{"compound": "BeV₂Ta₃Si₃", "space_group": "P6₃/mcm, No. 193", "method": "DFT-r2SCAN", "V/N [A^3/atom]": 14}
{"compound": "ordered Ga₀.₂₅Al₀.₇₅Sb", "space_group": "P-43m, No. 215", "method": "r²SCAN+rVV10", "shear modulus G [GPa]": 33, "tensile modulus [GPa]": 82}